HfTiTa₂Ge₂ (I4mm, No. 107) by HSE → density of states within about 0.2 eV of the Fermi level 0.354 states/eV per atom
NpAu2Si2 (I4/mmm), (100) surface, 8.3 Å film by r²SCAN → density of states within about 0.2 eV of the Fermi level 0.414 states/eV per atom, spin polarisation near the Fermi level 37.56 %, largest spin moment on one atom 4.064 μB